Simulation summary

According to DFT (PBEsol), Sc2PtAg [P4/mmm] has a mean Fermi velocity of 5.025 10⁵ m/s, a Drude plasma energy (mean over directions) of 5.839 eV, a Drude plasma energy (in the basal plane) of 5.921 eV, a Drude plasma energy (along c) of 5.670 eV, a resistivity times mean free path, ρλ (mean over directions) of 8.436 10⁻¹⁶ Ω m² and a resistivity times mean free path, ρλ (in the basal plane) of 8.226 10⁻¹⁶ Ω m². According to r2SCAN meta-GGA, V2MoIr [Fm-3m] (remark: doubtful) has a mean Fermi velocity of 3.109 10⁵ m/s. According to HSE06 hybrid DFT, AgSn [P4/nmm] (remark: doubtful) has a mean Fermi velocity of 10.16 10⁵ m/s. According to DFT (PBEsol), ZrAu2In [Pmmm] (remark: doubtful) has a mean Fermi velocity of 5.736 10⁵ m/s. According to r²SCAN+D3(BJ), MgZr₃ [I4/mmm] ((001)-plane biaxial strain: +0.75%) has a mean Fermi velocity of 2.454 10⁵ m/s, an energy relative to the unstrained cell of 1.069 meV/atom and a mean in-plane stress, positive in tension of 1.082 GPa. At the MS2 level, L12 Cu₃Ag (remark: doubtful) shows a mean Fermi velocity of 8.439 10⁵ m/s. According to r2SCAN meta-GGA, Sr2CaAl [P4mm] (remark: doubtful) has a mean Fermi velocity of 3.662 10⁵ m/s. According to r²SCAN+SOC, Ni₂CuGa [P4/mmm] (applied [110]–[001] shear of +4.5%) (remark: doubtful) has a mean Fermi velocity of 3.942 10⁵ m/s. According to r²SCAN+D3(BJ), InBi (indium monobismuthide) [P4/nmm] (remark: doubtful) has a mean Fermi velocity of 7.032 10⁵ m/s. According to M11-L, HgYAuGa [F-43m] (lattice fixed to that of MgYAuGa) (remark: doubtful) has a mean Fermi velocity of 6.454 10⁵ m/s. According to HSE06 hybrid DFT, Pd₃In [Pm-3m] (+1.5% biaxial strain parallel to (111), zero out-of-plane strain) has a mean Fermi velocity of 5.250 10⁵ m/s, an energy relative to the unstrained cell of 7.348 meV/atom and a mean in-plane stress, positive in tension of 4.655 GPa. According to HSE06 hybrid DFT, Zn₃Ge [Pm-3m] (remark: doubtful) has a mean Fermi velocity of 12.57 10⁵ m/s. According to HSE12s, ZrS [P4/nmm] (-0.8% biaxial strain in the (110) plane) (remark: doubtful) has a mean Fermi velocity of 5.078 10⁵ m/s. At the rSCAN level, Ta2WTi [Fm-3m] (remark: doubtful) shows a mean Fermi velocity of 4.641 10⁵ m/s. At the r2SCAN meta-GGA level, WCu2 [P6/mmm] (on the lattice of TiCu2) (remark: doubtful) shows a mean Fermi velocity of 2.840 10⁵ m/s, a Drude plasma energy (mean over directions) of 4.961 eV and a Drude plasma energy (along c) of 6.331 eV. At the HSE06 hybrid DFT level, MgSn [Pm-3m] (on the lattice of InSn) (remark: doubtful) shows a mean Fermi velocity of 14.17 10⁵ m/s.